Simulation summary

1. Cs2CrF5 (space group P4/mmm): MACE-MPA-0+D3(BJ) (machine-learned potential) compression modulus 22 GPa
2. InScY₂N₄ (space group P4mm): PET-MAD-S 1.6 (machine-learned potential) compression modulus 164 GPa
3. HgMg₃O₄ (space group P-6m2): DFT-PBEsol compression modulus 116 GPa
4. VTi₃CN₃ (space group Pmm2): SevenNet-l3i5 (machine-learned potential) compression modulus 276 GPa
5. AlGa₃As₂Sb₂ (space group P3m1): PET-MAD-S 1.6 (machine-learned potential) compression modulus 58 GPa
6. Sc₂La₃P₄As (space group Immm): DFT-PBEsol compression modulus 80 GPa
7. InSnTe3 (space group P-31m): DFT (LDA) compression modulus 26 GPa
8. Zn₃WTi₄ (space group P4/mmm): PET-OMat-S (machine-learned potential) compression modulus 119 GPa